PBE run on CuZnO2 (space group Cm), at 12 GPa finished: electronic density of states near the Fermi level (within about 0.2 eV) = 0.671 states/eV per atom
LDA run on Pb2ZrTiO6 (PZT 50/50) (space group I4mm) finished: cell parameter a = 5.629 Å, lattice constant c = 8.190 Å, density ρ = 8.311 g/cm3, mean nearest-neighbor separation = 2.041 Å
LDA run on BiSb5Se2Te7, nanosheet (remark: doubtful) finished: ionization energy = 5.40 eV
RPBE run on Bi2Sb2SeTe5, nanosheet finished: EA = 4.29 eV